DFT results

HISS run on trigonal intermetallic Ir2Pt (space group P-3m1, #164), (0001) slab, 20.0 Å thin film finished: calculated electronic band gap = 0.00 eV
HSE run on tetragonal lutetium copper arsenide LuCuAs2 (space group P4/nmm, #129), (100) slab, 9.5 Å thin film finished: calculated electronic band gap = 0.00 eV
HSE12s run on cubic intermetallic RhCoZnAl (space group F-43m, #216), (110) slab, 10.3 Å thin film finished: calculated electronic band gap = 0.00 eV
HSE12s+SOC run on InAl4N2P3 (space group R3m), (11-20) surface, 7.3 Å film finished: calculated electronic band gap = 1.93 eV